{"compound": "VY₂O₅", "space_group": "Pnma, #62", "method": "hybrid DFT (HSE06)", "largest atomic moment [μB]": 0.71, "magnetisation [T]": 0.00, "lead of parallel spins over the best other order [meV per magnetic atom]": -7}
{"compound": "Th₂AsON", "space_group": "P3m1, #156", "method": "DFT (r2SCAN)", "shear modulus [GPa]": 74, "Young's modulus [GPa]": 188}
{"compound": "Fe₃Mn₂", "space_group": "C2/c, #15", "method": "DFT (r2SCAN)", "magnetic moment [μB/atom]": 3.17}
{"compound": "In₂MgGeN₄", "space_group": "I-42m, #121", "method": "derived from r2SCAN and from the RPA on formation and cohesion (on r2SCAN's orbitals)", "excess of the RPA's formation energy over the functional's [eV per atom]": 0.047}
{"compound": "VMnCuO₄ (010) surface", "space_group": "Cmcm, #63", "method": "r2SCAN+U", "surface energy [J/m2]": 0.55}
{"compound": "Bi₄Hg₃Sb₂ (010) surface", "space_group": "C2/m, #12", "method": "r2SCAN+rVV10", "surface energy [J/m2]": 0.37}
{"compound": "NaSbTeO6", "space_group": "Imma", "method": "hybrid DFT (HSE06)", "calculated band gap [eV]": 2.86}
{"compound": "KCo2Se3", "space_group": "P21/m", "method": "DFT (r2SCAN)", "shear modulus [GPa]": 19, "Young's modulus [GPa]": 47}
{"compound": "Al₃TcTh₂", "space_group": "P6₃/mmc, #194", "method": "DFT (r2SCAN)", "density [g/cm³]": 8.64, "energy above competing phases [meV/atom]": -11, "cohesive energy [eV/atom]": 5.30, "states at Fermi level [per eV per atom]": 0.55}
{"compound": "ZnCaSi", "space_group": "P6₃/mmc, #194", "method": "DFT (r2SCAN)", "formation energy [eV/atom]": -0.53}
{"compound": "CuGdO₂", "space_group": "R-3m, #166", "method": "r2SCAN+U", "volume [Å³/atom]": 16.1}
{"compound": "ZnRb₂H₄", "space_group": "Pnma, #62", "method": "DFT (r2SCAN)", "bulk modulus [GPa]": 17}